Simulation summary

monoclinic Bi2La4AsN2 [#12], (010) surface, d_slab = 6.2 Å by DFT (PBEsol) -> density of states within about 0.2 eV of the Fermi energy 0.311 states/eV per atom
D022 vanadium trialuminide by DFT-LDA -> density of states within about 0.2 eV of the Fermi energy 0.253 states/eV per atom, average electron speed at the Fermi level 2.050 10⁵ m/s
tetragonal Ni3Co2 [#139] by WC -> density of states within about 0.2 eV of the Fermi energy 1.018 states/eV per atom, degree of spin polarisation around E_F -69.64 %, largest local spin magnetic moment μ_spin 1.664 μB
Au4Cu [I4/mmm], (001) surface, 9.7 Å film by r2SCAN+D4 -> density of states within about 0.2 eV of the Fermi energy 0.261 states/eV per atom
Co3Si [Cmcm], (001) surface, 3.6 Å film by DFT (PBEsol) -> density of states within about 0.2 eV of the Fermi energy 1.425 states/eV per atom, degree of spin polarisation around E_F -54.75 %, largest local spin magnetic moment μ_spin 1.694 μB
tetragonal HgTi [#123] by WC -> density of states within about 0.2 eV of the Fermi energy 1.089 states/eV per atom, average electron speed at the Fermi level 3.369 10⁵ m/s, degree of spin polarisation around E_F -18.05 %, largest local spin magnetic moment μ_spin 0.557 μB
tetragonal Ni2RhRu [#119] by HSE12s -> density of states within about 0.2 eV of the Fermi energy 0.710 states/eV per atom, average electron speed at the Fermi level 4.684 10⁵ m/s
hexagonal MoW3C4 [#187], (11-20) surface, d_slab = 4.3 Å by DFT (PBEsol) -> density of states within about 0.2 eV of the Fermi energy 0.746 states/eV per atom
lead(IV) sulfide, slab model of the (010) surface, t ≈ 10 Å, outermost Pb atoms replaced with Mn by DFT (PBEsol) -> density of states within about 0.2 eV of the Fermi energy 0.215 states/eV per atom, largest local spin magnetic moment μ_spin 4.238 μB
rhombohedral Cu4Co3 [#160] by DFT (r2SCAN) -> density of states within about 0.2 eV of the Fermi energy 0.497 states/eV per atom, degree of spin polarisation around E_F -45.81 %, largest local spin magnetic moment μ_spin 1.922 μB
In2AgNi2, slab model of the (0001) surface, approximately 10 Å thick, indexed in the ordered unit cell, with Bi on the outermost In sites by WC -> density of states within about 0.2 eV of the Fermi energy 0.533 states/eV per atom
cubic SnInSr2 [#225], (110) surface, d_slab = 5.6 Å by DFT (PBEsol) (remark: doubtful) -> density of states within about 0.2 eV of the Fermi energy 0.681 states/eV per atom
BaIr2As2 [I4/mmm] by MS-PBEl -> density of states within about 0.2 eV of the Fermi energy 0.530 states/eV per atom
orthorhombic Al3PtRhRu [#38], (010) surface, d_slab = 8.3 Å by DFT-LDA -> density of states within about 0.2 eV of the Fermi energy 0.448 states/eV per atom
tetragonal PdCo6 [#139] by N12 -> density of states within about 0.2 eV of the Fermi energy 1.202 states/eV per atom, degree of spin polarisation around E_F -77.43 %, largest local spin magnetic moment μ_spin 1.677 μB
tetragonal AlNb2Ta [#123], (110) surface, d_slab = 4.8 Å by hybrid DFT (HSE06) -> density of states within about 0.2 eV of the Fermi energy 0.790 states/eV per atom
Ta2WMo3N4 [P4mm] by hybrid DFT (HSE06) -> density of states within about 0.2 eV of the Fermi energy 0.235 states/eV per atom
orthorhombic Ru5V3 [#55], (100) surface, d_slab = 13.0 Å by r2SCAN+SOC -> density of states within about 0.2 eV of the Fermi energy 0.631 states/eV per atom
Ti3Ge [Cmcm], (100) surface, 9.0 Å film by hybrid DFT (HSE06) -> density of states within about 0.2 eV of the Fermi energy 0.557 states/eV per atom
tetragonal Ga4Nb2Ti [#139], (101) surface, d_slab = 8.4 Å by DFT (PBEsol) -> density of states within about 0.2 eV of the Fermi energy 0.665 states/eV per atom
orthorhombic Al2NiSc [#63] by hybrid DFT (HSE06) -> density of states within about 0.2 eV of the Fermi energy 0.314 states/eV per atom
orthorhombic Ru2GdB2 [#70], (001) surface, d_slab = 4.9 Å by DFT (PBEsol) -> density of states within about 0.2 eV of the Fermi energy 0.489 states/eV per atom, degree of spin polarisation around E_F 1.80 %, largest local spin magnetic moment μ_spin 6.918 μB
tetragonal Cu5Mo [#123], (110) surface, d_slab = 7.2 Å by DFT (PBEsol) -> density of states within about 0.2 eV of the Fermi energy 0.538 states/eV per atom
Al4AuPtBa2, slab model of the (010) surface, roughly 8 angstroms thick, using the ordered phase's crystallographic axes by DFT (PBEsol) -> density of states within about 0.2 eV of the Fermi energy 0.564 states/eV per atom